formula & case & functional & vertical rise Δz of Br at 17.36 fs [Å] & vertical rise Δz of Br at 38.43 fs [Å] & vertical rise Δz of Br at 64.27 fs [Å] & vertical rise Δz of Br at 91.04 fs [Å] & vertical rise Δz of Br at 133.04 fs [Å] \\
\hline
surface formed when 1.6 Br atoms per nm² are added to clean Ge(100) with p(2×2) dimer buckling & recoil ejection of Br from the surface, single trajectory, topmost Br bonded to 1 surface Ge atom and given 3.845 eV of kinetic energy along the outward normal, 1.28 nm² supercell, T = 0 K & r²SCAN molecular dynamics & 0.51 & 1.04 & 1.57 & 2.00 & 2.55 \\